Computed values

| compound | space group | case | method | average Poisson strain [%] |
|---|---|---|---|---|
| 1T-TiTe2 | P-3m1 | -1.2% uniaxial strain along [1-100] | PBE+D3(BJ) | 0.295 |
| Sr3HfTiO7 | No. 107 | +1.5% uniaxial strain along [001] | DFT (PBEsol) | -0.314 |
| PbSnSSe | No. 123 | -1% uniaxial strain along [110] | DFT (LDA) | 0.086 |
| high quartz (SiO2) | - | -0.5% uniaxial strain along [0001] | DFT (PBE) | 0.197 |